Calculated properties

formula; theory; remark; energy per unit area to separate the interface into unrelaxed slabs [J/m2]; interfacial spacing [angstrom]; work function Φ of the contact [eV]; E_vac(with sheet) − E_vac(without sheet) [eV]
ML PdS₂/Pt(110) interface; r2SCAN+rVV10; the sheet didn't stay whole; 2.073; 2.038; 5.377; -0.412
ML BiOI/Ni(100) interface; r2SCAN+rVV10; -; 0.842; 2.345; 5.043; -0.760